First-principles data

At the DFT (r2SCAN) level, La2Pd3Zn5 in Ibam shows a resistivity–mean free path product along the worst axis of 24.7 ×10⁻¹⁶ Ω m². At the DFT (r2SCAN) level, BaAg2Ga6 in Immm shows a L* (CIELAB colour) of 82, an a* of -1, a b* (CIELAB color) of 1 and a chroma C* of 1. According to r2SCAN+rVV10, Rb2CeBr4F2 in C2/m has an average volume per atom of 29.8 Å³ per atom. According to hybrid DFT (HSE06), K3Dy2ErO6 in C2/m (remark: 4f levels left out) has a calculated minimum direct energy gap of 5.66 eV.